Computed values

crystal & system & functional & remark & segregation energy from bulk Ge [eV] & impurity segregation energy (interface minus bulk Si$_{0.5}$Ge$_{0.5}$) [eV] & partitioning energy (bulk Si$_{0.5}$Ge$_{0.5}$ minus bulk Ge) [eV] \\
\hline
Tl_Ge or Tl_Si at the Si$_{0.5}$Ge$_{0.5}$/Ge(001) heterointerface & 1.55×10¹⁴ cm⁻² & r2SCAN & the alloy is an ordered stand-in & 0.02 & -0.20 & 0.22 \\